| formula | space group | case | theory | MLIP molecular adsorption energy of N2 (MLIP-relaxed structures) [eV] |
|---|---|---|---|---|
| (1 0 1)-oriented RuYSi surface | Pnma, #62 | - | PET-MAD | -1.29 |
| LaRhGa | Pnma | (101) surface | PET-MAD | -0.85 |